Calculated properties

Calculations on H2 on Ru(10-15) with 5.9 preadsorbed C2H5 per nm² (surface cell area 1.35 nm²) with rev-vdW-DF2 (remark: the layer rearranges into a lower form than its reference; it may split as it lands; the search may have missed a lower arrangement of the layer) yield a d(H_ads–Ru_surf), shortest of 1.73 Å and an intramolecular H–H bond length of the adsorbed species of 0.92 Å.